With r²SCAN, we obtain for Ba1 Fe3 Ni1 P12 (R3̄, No. 148) an atomic volume of 14.3 Å^3/atom.

Calculations on rock-salt indium monoselenide with r²SCAN yield a Fermi velocity (RMS average) of 9.04 10⁵ m/s, a ħω_p,a of 6.53 eV, an ω_p (E ∥ b) of 6.53 eV and a Drude plasma frequency for E ∥ c of 6.53 eV.

With derived from AMSET without the carriers' screening of phonons (r2SCAN's bands fitted to HSE06's, with spin-orbit coupling), and from the phonons' Boltzmann equation (r2SCAN+rVV10), we obtain for Ga6 Li1 Si1 (R3̄m, No. 166) (temperature: 300) a peak p-type ZT at 900 K with the lattice thermal conductivity scaled from 300 K of 2.58.

With r²SCAN, we obtain for Ge3 Se1 Te2(0001) (P3m1, No. 156) (remark: may be polar) a surface energy of 0.22 J m⁻².

With r2SCAN+U, we obtain for Ag1 Ga1 O12 Pb2 W2 Zn2 (Pm, No. 6) a calculated E_g of 2.35 eV.

Calculations on B4 Nb1 Y1 (Pbam, No. 55) with r²SCAN yield a magnetic moment per atom of 0.00 μ_B/atom.

With G₀W₀@r2SCAN (with r2SCAN's spin-orbit coupling added), we obtain for As4 Ga4 Hg1 Te1 (P1, No. 1) a calculated direct bandgap E_g,dir (G0W0 with SOC) of 0.74 eV and a calculated E_g,dir − E_g (G0W0+SOC) of 0.00 eV.

With HSE06, we obtain for half-Heusler LuNiBi a calculated smallest direct gap of 0.74 eV.